crystal & space group & system & functional & remark & result \\
\hline
Fe$_3$Ni$_2$Au$_3$ & P2/m & - & LDA (VWN) & - & electronic density of states near the Fermi level (within about 0.4 eV) 0.945 states/eV per atom; spin polarisation near the Fermi level -53.20 %; largest single-site spin moment (m$_{max}$) 2.647 Bohr magnetons \\
ZrMoS$_4$ & P$\bar{6}$m2 & - & r²SCAN & - & electronic density of states near the Fermi level (within about 0.4 eV) 0.157 states/eV per atom \\
AgTeSe$_2$ & I4/mmm & - & GGA-PBE & doubtful & electronic density of states near the Fermi level (within about 0.4 eV) 0.491 states/eV per atom \\
Ta & Im-3m & Hf substituting for Ta, 1.85% Hf & GGA-PBE & - & electronic density of states near the Fermi level (within about 0.4 eV) 1.348 states/eV per atom \\
Pa$_3$Sb$_4$ & I$\bar{4}$3d & - & WC & - & electronic density of states near the Fermi level (within about 0.4 eV) 2.369 states/eV per atom \\
Zr3MoN4 & P-6m2 & Hf substituting for Zr (site 2 of 2), 1 in 12 & vdW-DF-C09 & - & electronic density of states near the Fermi level (within about 0.4 eV) 0.527 states/eV per atom \\
Pd$_3$Li & Pm$\bar{3}$m & Pb$_{\mathrm{Li}}$, 1 in every 8 substituted & GGA-PBE & - & electronic density of states near the Fermi level (within about 0.4 eV) 0.856 states/eV per atom \\
MgY$_2$Ge$_2$ & P4/mbm & neutral V$_{\mathrm{Y}}$, 30 atoms/cell & GGA-PBEsol & - & electronic density of states near the Fermi level (within about 0.4 eV) 0.425 states/eV per atom \\
W$_2$NbCrN$_4$ & P3m1 & S$_{\mathrm{N}}$ (site 6 of 8), 12.5% S-doped & GGA-PBEsol & - & electronic density of states near the Fermi level (within about 0.4 eV) 0.522 states/eV per atom \\
ZrNbC$_2$ & R$\bar{3}$m & - & DFT-LDA & - & electronic density of states near the Fermi level (within about 0.4 eV) 0.309 states/eV per atom \\
titanium trialuminide & C2/m & - & PW91 & - & electronic density of states near the Fermi level (within about 0.4 eV) 0.583 states/eV per atom \\
HfWN$_2$ & P$\bar{6}$m2 & O$_{\mathrm{N}}$, 5.56% O-doped & LAK & - & electronic density of states near the Fermi level (within about 0.4 eV) 0.203 states/eV per atom \\
NbGeSb & P4/nmm & Pb$_{\mathrm{Sb}}$, 1 in every 8 substituted & GGA-PBE & - & electronic density of states near the Fermi level (within about 0.4 eV) 0.269 states/eV per atom \\
TaWS$_3$Te & P3m1 & - & r2SCAN+D3(BJ) & - & electronic density of states near the Fermi level (within about 0.4 eV) 0.402 states/eV per atom \\
Li$_2$LuIn & Fm$\bar{3}$m & - & GGA-PBE & - & electronic density of states near the Fermi level (within about 0.4 eV) 0.246 states/eV per atom \\
Ti3Nb & Fm-3m & - & GGA-PBEsol & - & electronic density of states near the Fermi level (within about 0.4 eV) 2.000 states/eV per atom; largest single-site spin moment (m$_{max}$) 0.007 Bohr magnetons \\